Calculated properties

crystal; system; theory; remark; position of the Γ conduction-band minimum relative to E_c before doping [eV]; Γ-valley energy relative to the conduction band edge (doped minus undoped) [eV]; E_c(0.81 ΓX) − E_CBM in the undoped host [eV]; dopant-induced change in the offset from the band edge of the conduction valley at 0.81 of the Γ–X line [eV]
Ge (Fd-3m) with Be on 1.56% of the Ge sites (6.8×10²⁰ cm⁻³); periodic array of neutral dopants, at the undoped r2SCAN lattice, no spin-orbit coupling, conduction band edge taken at L; HSE06 on r2SCAN geometries; not checked against measurements; -0.042; 0.057; 0.322; -0.015